We ran GGA-PBEsol on HgTlN3O6 in R3 and found that its reciprocal of the direction-averaged inverse hole effective mass is 1.430 m_0.